Computed values

Formula & Symmetry & System & Theory & Calculated smallest direct gap [eV] \\
\hline
rhombohedral PtSe$_{2}$ & R-3m & free-standing 2D crystal, 1 layer thick & HSE12s & 2.251 \\